First-principles data

[r2SCAN+rVV10] monoclinic SnTi₂S₆ (C2/m): calculated band gap = 0.63 eV
[M05] trigonal ordered Si₀.₅Ge₀.₅ (P3̄m1), -0.75% biaxial strain in the (0001) plane: calculated band gap = 1.70 eV; vs observed: Si0.5Ge0.5 (alloy, amorphous): optical gap 1.43 eV (film, hydrogenated a-Si,Ge:H, about 50 at.% Ge, magnetron sputtered, Tauc plot)
[r2SCAN+SOC] tetragonal TiCuSi₂ (P4/nmm): calculated band gap = 0.00 eV
[DFT-HSE06] monoclinic GeClBr (C2/m): calculated band gap = 3.31 eV